Calculated properties

formula	space group	method	remark	result
Ga9Pt2Ho3	#71	DFT (r2SCAN)	-	ρ × λ (worst axis) 35.0 ×10⁻¹⁶ Ω m²
ScZnGa2	Cmcm	DFT (r2SCAN)	-	reflectivity at 450 nm 55 %; reflectivity at 550 nm 54 %; reflectivity at 633 nm 55 %; reflectivity at 650 nm 56 %
MgCuAu6	P4/mmm	DFT (r2SCAN)	-	plasma frequency ω_p 7.32 eV; √⟨v_F²⟩ 10.7 ×10⁵ m/s; ρλ 10.2 ×10⁻¹⁶ Ω m²; smallest principal plasma frequency 7.10 eV; highest plasma frequency ω_p in any direction 7.42 eV; electrical resistivity times electron mean free path (ρ·λ) for transport along the best axis 10.0 ×10⁻¹⁶ Ω m²
TaSc2N3	#62	DFT (r2SCAN)	-	N(E_F) with SOC 0.25 per eV per atom; cohesive energy with SOC 6.87 eV per atom
C18H12MnN2O4	P-1	r2SCAN+rVV10	-	occupation n_2p per C atom 2.5; C 2p-band center vs. VBM (occupied states) -6.08 eV; occupation n_2p per O atom 4.7; O 2p-band center vs. VBM (occupied states) -4.63 eV
NbFr2SCl5	#107	r2SCAN+rVV10	-	ΔH_f -1.90 eV per atom
SnHf2B	#194	DFT (r2SCAN)	-	stiffness matrix element C11 242 GPa; stiffness matrix element C12 60.8 GPa; stiffness matrix element C13 64.7 GPa; stiffness matrix element C33 238 GPa; stiffness matrix element C44 85.2 GPa
Ga3CuNd	#107	DFT (r2SCAN)	-	nearest-neighbour bond length d(Cu–Ga) 2.37 Å; nearest-neighbour bond length d(Nd–Ga) 3.12 Å
TmFe6Ge6	Immm	DFT (r2SCAN)	-	M_tot (excl. 4f) 0.00 μB per formula unit
AgCl4F	C2/c	r2SCAN+rVV10	-	convex hull distance ΔE_hull 138 meV per atom; cohesive energy of the solid 2.00 eV per atom; theoretical density 3.01 g cm⁻³
HgRbCs2H5	#140	DFT (r2SCAN)	-	ΔH_f -0.21 eV per atom
In3SeCl7	#156	r2SCAN+rVV10	-	conduction-band effective mass 0.43 m₀
Cr(BF4)2	C2/m	r2SCAN+SOC	-	magnetocrystalline anisotropy coefficient 0.28 MJ/m³; magnetocrystalline anisotropy energy 0.22 meV per magnetic atom
Co5Fe2	#12	DFT (r2SCAN)	metallic, and in good metals electrons carry most of the heat	bulk modulus divided by modulus of rigidity 1.77; longitudinal sound velocity 6.39 km s⁻¹; shear wave velocity 3.62 km s⁻¹; Debye velocity 4.03 km s⁻¹; Debye characteristic temperature 536 K; amorphous limit of the lattice thermal conductivity 1.5 W/m·K
W2InLaBa3O12	#160	DFT (r2SCAN)	-	average Bader volume of Ba 21.0 Å³; average Bader volume of La 19.4 Å³; average Bader volume of In 10.8 Å³; average Bader volume of W 8.5 Å³; average Bader volume of O 12.6 Å³
AlMg5Y6	#65	DFT (r2SCAN)	-	nearest-neighbour bond length d(Y–Al) 3.18 Å; nearest-neighbour bond length d(Y–Mg) 3.24 Å